crystal  symmetry  case  functional  ⁹¹Zr nuclear quadrupole coupling constant (NQCC) [MHz]  atomic spin population (Voronoi partitioning) [electrons]
monoclinic ZrO2  P21/c  Ga on Zr's site next to a vacancy of O, charge +2, spin 1/2, on the O site with 3 Zr at a mean 2.09 Å, about C1 symmetry, nucleus: Zr with 7 O at 2.04 to 2.28 Å, 4.7 Å from the atom with the most spin  DD-PBE0 on HSE06 geometries  -29.9  0.002